- CaTaWC [#38]: r²SCAN ΔHf -0.23 eV/atom
- ScCr2As2 [P4/nmm]: r2SCAN+rVV10 ΔHf -0.64 eV/atom
- aluminum(III) oxide [#10]: r²SCAN ΔHf -3.06 eV/atom [experiment: Al2O3 (rhombohedral, R-3c): formation enthalpy -1675.7 kJ/mol (298 K)]
- Sc2GeS5 [P-1]: r2SCAN+rVV10 ΔHf -1.48 eV/atom